Simulation summary

formula, symmetry, system, method, calculated smallest direct gap [eV], energy relative to the unstrained cell [meV/atom], "uniaxial stress, positive in tension [GPa]"
Hf2TiSe6, C2/m, uniaxially strained by -1% along [010], HSE06+D3, 0.669, 0.984, -1.245